| Crystal | System | Method | Si-O Wiberg bond order (bond to the leaving group) | Intrinsic atomic orbital charge on the central Si [e] | Intrinsic atomic orbital charge on the leaving O [e] |
|---|---|---|---|---|---|
| fourth intermediate in the aqueous cleavage of the Si-O bond of SiF3-OSi(OH)3 (a cluster model of SiO2) by HF with H3PO4 | 3 further explicit waters, etchant at 1 mol/L, its parts already together, associative path; at this point: adduct | ωB97M-V/SMD//B3LYP-D4 | 0.33 | 1.99 | -0.84 |